[WC] vacancy-ordered double perovskite Cs2PtCl6, +0.5% strain applied along the [111] axis: average electron effective mass = 0.89 m_0
[PBEsol] monoclinic Pd3Sn2Sb2 (space group Cm): mean atomic volume = 21 Å^3/atom
[SevenNet-0 (machine-learned potential)] HfZrO4 (space group P-4m2), +1.6% uniaxial strain along [001]: elastic strain energy = 1.844 meV atom⁻¹, uniaxial stress (tension positive) = 3.140 GPa
[PBE] wurtzite BeO (space group P63mc), +3% strain along [11-20], no Poisson relaxation: elastic strain energy = 7.456 meV atom⁻¹, uniaxial stress (tension positive) = 11.76 GPa
[MACE-MPA-0+D3(BJ) (machine-learned potential)] orthorhombic TaNbS5 (space group Pmn21) (remark: doubtful: it relaxed to a cell whose proportions differ from the given one's by over 8%): compression modulus = 24 GPa
[MACE-MPA-0 (machine-learned potential)] tetragonal Fe4CoPdNi2 (space group P4/mmm) (remark: doubtful: it relaxed to a cell whose proportions differ from the given one's by over 8%): min. optical phonon freq. at Γ (imag. as negative) = -81.91 cm-1
[rev-vdW-DF2] hexagonal MoWTe4 (space group P-6m2): average electron effective mass = 0.46 m_0
[SevenNet-0 (machine-learned potential)] W2Mo3 (space group C2/m), -0.75% uniaxial strain along [100]: elastic strain energy = 0.243 meV atom⁻¹, uniaxial stress (tension positive) = -0.701 GPa